DFT results

Within MACE-MPA-0 (machine-learned potential), tetragonal MgAuAg [I4mm] is found to have an atomic volume of 18.3 Å^3/atom.
orthorhombic Li₃AgI₄ [Amm2] was studied in DFT-PBEsol, where its electron effective mass m* equals 0.27 mₑ.
Within DFT (LDA), cubic Pd₇Ag [Fm3̄m] is found to have a bulk elastic modulus of 220 GPa.
Within DFT (r2SCAN), tetragonal Ba₂InO₃F [P4/nmm] is found to have an atomic volume of 17.4 Å^3/atom.